Compound	Case	Theory	Remark	Voronoi atomic spin population ρ [electrons]
monoclinic hafnium oxide	interstitial C atom, charge -1, spin 1/2, about C1 symmetry, nucleus: Hf with 7 O at 2.05 to 2.24 Å, 4.79 Å from the atom with the most spin	DD-PBE0 on HSE06 geometries	this charge is never the stable one	0.004
silicon-I	defect pair of substitutional Sn and the vacancy, charge -1, spin 1/2, about C2h symmetry, nucleus: Si with 4 Si at 2.36 to 2.38 Å, 6.69 Å from the atom with the most spin, mean of 2 alike	r2SCAN on HSE06 geometries	sensitive to the k-mesh	-0.005